DFT results

According to HSE06 hybrid DFT, the (100) facet of tetragonal TaPd (space group P4/nmm) (film thickness 4.9 Å) has a DOS within ~0.2 eV of EF of 0.617 states/eV per atom.
According to HSE06 hybrid DFT, the (001) facet of tetragonal KTlCl₄ (space group I4₁/a) (film thickness 11.3 Å) has a computed band gap of 4.1 eV.